formula & theory & remark & result \\
\hline
amorphous Zr87Y13 oxide & r2SCAN & a learned potential made the glass & static dielectric constant 23.958 \\
B7N3 glass (2.633 g/cm3) & r2SCAN+rVV10 & a learned potential made the glass & harmonic phonon specific heat at 500 K 1.48 J/(g K); harmonic phonon specific heat at 600 K 1.63 J/(g K) \\
iron-tantalum-silicon glass (64 at.% Fe, 20 at.% Ta and 16 at.% Si) & r2SCAN & a learned potential made the glass; some cells are partly ordered & harmonic phonon specific heat at 500 K 0.315 J/(g K); harmonic phonon specific heat at 600 K 0.319 J/(g K) \\
Hf-Ta-O glass (cation ratio Hf:Ta = 54:46) & r2SCAN+rVV10 & a learned potential made the glass & high-frequency relative permittivity (ε∞) 4.48; static dielectric constant 19.9 \\
amorphous In75Zn25 oxide & r2SCAN+rVV10 & a learned potential made the glass & κ_min (Cahill-Pohl, 300 K) 0.88 W/mK; Cahill–Pohl κ_min(T → ∞) 0.98 W/mK; longitudinal speed of sound 4.94 km/s; shear wave velocity 2.45 km/s \\
Si0.134B0.866:H glass (33 at.% H, 1.526 g/cm3) & r2SCAN+rVV10 & a learned potential made the glass & pressure -1.2 GPa \\
amorphous As39Ge9Se52 & r2SCAN+rVV10 & a learned potential made the glass & density ρ 4.43 g/cm^3 \\
gallium-silicon-tellurium-selenium glass (20 at.% Ga, 34 at.% Si, 30 at.% Te and 16 at.% Se) & r2SCAN+rVV10 & a learned potential made the glass & harmonic phonon specific heat at 100 K 0.200 J/(g K); harmonic phonon specific heat at 150 K 0.248 J/(g K); harmonic phonon specific heat at 200 K 0.276 J/(g K); harmonic phonon specific heat at 250 K 0.294 J/(g K); harmonic phonon specific heat at 300 K 0.305 J/(g K); harmonic phonon specific heat at 400 K 0.317 J/(g K) \\
germanium-arsenic-tellurium-selenium glass (26 at.% Ge, 5 at.% As, 44 at.% Te and 25 at.% Se) & r2SCAN+rVV10 & a learned potential made the glass & density ρ 4.986 g/cm^3; E-modulus 20.176 GPa; average coordination number 2.617; average distance between bonded atoms 2.561 Å; ΔEf -0.028 eV per atom \\
Si34.8B4.1Ba2.5O18.7N39.8 glass & r2SCAN+rVV10 & a learned potential made the glass & longitudinal speed of sound 7.85 km/s; shear wave velocity 4.52 km/s \\
Ba-doped TiO2 glass (18 cation % Ba) & r2SCAN+rVV10 & a learned potential made the glass & density ρ 4.25 g/cm^3 \\
germanium-tellurium-selenium glass (16 at.% Ge, 63 at.% Te and 21 at.% Se) & r2SCAN+rVV10 & a learned potential made the glass & harmonic phonon specific heat at 500 K 0.227 J/(g K); harmonic phonon specific heat at 600 K 0.228 J/(g K) \\